Formula & Space group & Functional & Result \\
\hline
Co3NiCu3 & I4mm & PET-OMat-S (machine-learned potential) & elastic stiffness coefficient c44 105.8 GPa; Voigt-Reuss-Hill Poisson ratio ν_VRH 0.314; polycrystalline P-wave velocity 5.408 km/s; shear sound speed (polycrystalline) 2.818 km/s; Debye temperature derived from elastic moduli 418.9 K \\
FeCo7Pd4 & P3m1 & PET-OMat-S (machine-learned potential) & elastic stiffness coefficient c44 48.84 GPa; Voigt-Reuss-Hill Poisson ratio ν_VRH 0.338 \\
Sr2CuSb & I4/mmm & SevenNet-l3i5+D3(BJ) (machine-learned potential) & elastic stiffness coefficient c44 16.55 GPa; Voigt-Reuss-Hill Poisson ratio ν_VRH 0.346; polycrystalline P-wave velocity 3.393 km/s; shear sound speed (polycrystalline) 1.647 km/s; Debye temperature derived from elastic moduli 179.2 K \\
Y5Sc4Rh4 & I4/m & PET-MAD-S 1.6 (machine-learned potential) & elastic stiffness coefficient c44 27.71 GPa; Voigt-Reuss-Hill Poisson ratio ν_VRH 0.357; polycrystalline P-wave velocity 4.142 km/s; shear sound speed (polycrystalline) 1.956 km/s; Debye temperature derived from elastic moduli 231.5 K \\
Ca4Sb2N & I4/mmm & PET-OMAD-S (machine-learned potential) & elastic stiffness coefficient c44 15.99 GPa; Voigt-Reuss-Hill Poisson ratio ν_VRH 0.277; polycrystalline P-wave velocity 4.577 km/s; shear sound speed (polycrystalline) 2.542 km/s; Debye temperature derived from elastic moduli 286.9 K \\
Ta5Ga2C3 & R-3m & SevenNet-l3i5 (machine-learned potential) & elastic stiffness coefficient c44 87.90 GPa; Voigt-Reuss-Hill Poisson ratio ν_VRH 0.332 \\
FrNa2Cu3P2 & R-3m & PET-MAD-S 1.6 (machine-learned potential) & elastic stiffness coefficient c44 12.79 GPa; Voigt-Reuss-Hill Poisson ratio ν_VRH 0.276; polycrystalline P-wave velocity 3.430 km/s; shear sound speed (polycrystalline) 1.908 km/s; Debye temperature derived from elastic moduli 219.5 K \\
InGaSb2 & I-42d & DFT (PBEsol) & elastic stiffness coefficient c44 32.26 GPa; Voigt-Reuss-Hill Poisson ratio ν_VRH 0.273; empirically predicted hardness H_V 3.788 GPa; polycrystalline P-wave velocity 3.769 km/s; shear sound speed (polycrystalline) 2.106 km/s; Debye temperature derived from elastic moduli 221.2 K \\
Co3Pd2 & P-6m2 & EAM (force field) & elastic stiffness coefficient c44 50.71 GPa; Voigt-Reuss-Hill Poisson ratio ν_VRH 0.356 \\
Co2AgAl & P-6m2 & PET-OMat-S (machine-learned potential) & elastic stiffness coefficient c44 48.68 GPa; Voigt-Reuss-Hill Poisson ratio ν_VRH 0.319; polycrystalline P-wave velocity 5.044 km/s; shear sound speed (polycrystalline) 2.600 km/s; Debye temperature derived from elastic moduli 365.2 K \\
PdAu2In & I-4m2 & PET-OMAD-S (machine-learned potential) & elastic stiffness coefficient c44 34.14 GPa; Voigt-Reuss-Hill Poisson ratio ν_VRH 0.411; polycrystalline P-wave velocity 3.493 km/s; shear sound speed (polycrystalline) 1.360 km/s; Debye temperature derived from elastic moduli 178.7 K \\
RbAuO & I4/mmm & optB88-vdW & elastic stiffness coefficient c44 10.22 GPa; Voigt-Reuss-Hill Poisson ratio ν_VRH 0.312; polycrystalline P-wave velocity 2.906 km/s; shear sound speed (polycrystalline) 1.519 km/s; Debye temperature derived from elastic moduli 176.2 K \\
Pt3Pd3Ge2Si & P-6 & SevenNet-l3i5 (machine-learned potential) & elastic stiffness coefficient c44 22.50 GPa; Voigt-Reuss-Hill Poisson ratio ν_VRH 0.436 \\
Na2LiMoO3F3 & R3 & CHGNet 0.3.0 (machine-learned potential) & elastic stiffness coefficient c44 15.56 GPa; Voigt-Reuss-Hill Poisson ratio ν_VRH 0.323; polycrystalline P-wave velocity 4.353 km/s; shear sound speed (polycrystalline) 2.225 km/s; Debye temperature derived from elastic moduli 315.4 K \\
NaTl2BiI6 & R3 & PET-OMat-S (machine-learned potential) & elastic stiffness coefficient c44 3.78 GPa; Voigt-Reuss-Hill Poisson ratio ν_VRH 0.374 \\
BaAcO2I & I4mm & r2SCAN meta-GGA & elastic stiffness coefficient c44 10.08 GPa; Voigt-Reuss-Hill Poisson ratio ν_VRH 0.275; polycrystalline P-wave velocity 3.064 km/s; shear sound speed (polycrystalline) 1.708 km/s; Debye temperature derived from elastic moduli 187.8 K \\